{"compound": "YSeO3F", "space_group": "P21/m", "system": "uniaxially strained by +0.75% along [100]", "method": "hybrid DFT (HSE06)", "theoretical E_g [eV]": 5.50}
{"compound": "In3V4", "space_group": "P6/mmm", "system": "constrained to the Ti4In3 lattice", "method": "AM05+SOC", "remark": "doubtful", "largest single-site spin moment (m_max) [Bohr magnetons]": 1.023}
{"compound": "InAgLaSr", "space_group": "F-43m", "method": "DFT (r2SCAN)", "formation energy from the elements [eV/atom]": -0.42}
{"compound": "MgCuPdZn", "space_group": "F-43m", "method": "MACE-MPA-0 (machine-learned potential)", "formation energy from the elements [eV/atom]": -0.37}
{"compound": "Sr2MgBN3", "space_group": "P4/mmm", "method": "MACE-MPA-0 (machine-learned potential)", "Hill-averaged shear modulus G_H [GPa]": 25.30, "E_VRH [GPa]": 68.83, "stiffness matrix element C11 [GPa]": 150.9, "stiffness matrix element C12 [GPa]": 34.52, "stiffness matrix element C13 [GPa]": 67.77, "stiffness matrix element C33 [GPa]": 99.20}
{"compound": "Ba2Fe2Rh2SbAs3", "space_group": "C2", "method": "DFT (PBEsol)", "average DOS within approximately ±0.2 eV of the Fermi level [states/eV per atom]": 0.596}
{"compound": "InMg3Ni2Rh2", "space_group": "Fmmm", "system": "ε_biax = +3% in the (100) plane", "method": "hybrid DFT (HSE06)", "volume per atom [Å³/atom]": 15.1}
{"compound": "InGaScP3", "space_group": "P63mc", "method": "GAM", "orientationally averaged effective hole mass (harmonic average) [m0]": 0.423}